TiCu₃ (space group P6₃/mmc) was studied in PBEsol, where its electronic DOS in a window of about ±0.4 eV centered on the Fermi energy equals 0.928 states/eV per atom. Within vdW-DF3-opt2, a neutral Ni vacancy (next to 2 Ni and 6 Sn) in Ni3Sn4 (space group R-3m) (28-atom cell) is found to have an electronic DOS in a window of about ±0.4 eV centered on the Fermi energy of 0.426 states/eV per atom. Within HSE06+D3(BJ), a neutral vacant molybdenum site (Va_Mo) (next to 3 S and 3 Se) in MoVS₃Se (space group P3m1) (36-atom cell) is found to have an electronic DOS in a window of about ±0.4 eV centered on the Fermi energy of 0.151 states/eV per atom, a spin polarization near the Fermi level of 20.40 %, a net spin magnetic moment per cell of 6.324 μ_B and a maximum local spin moment of 1.122 μ_B. Within PBEsol, Sc₃Ti₂TaN₆ (space group C2/m) is found to have an electronic DOS in a window of about ±0.4 eV centered on the Fermi energy of 0.320 states/eV per atom. ScPd₄As₂ (space group P4₂/mnm) was studied in r2SCAN, where its electronic DOS in a window of about ±0.4 eV centered on the Fermi energy equals 0.554 states/eV per atom. A neutral Ni-on-Ta antisite in TaCo2Ni (space group P4/mmm) (32-atom cell) was studied in r2SCAN, where its electronic DOS in a window of about ±0.4 eV centered on the Fermi energy equals 0.491 states/eV per atom, its spin polarization near the Fermi level equals -74.23 %, its net spin magnetic moment per cell equals 11.75 μ_B and its maximum local spin moment equals 1.050 μ_B. ZrScPd₁₆ (space group C2/m) was studied in HSE06, where its electronic DOS in a window of about ±0.4 eV centered on the Fermi energy equals 0.651 states/eV per atom. Copper-site lithium (LiCu) in Cu₃Ge (space group P6₃/mmc) (1 in 18) was studied in HSE06, where its electronic DOS in a window of about ±0.4 eV centered on the Fermi energy equals 0.218 states/eV per atom.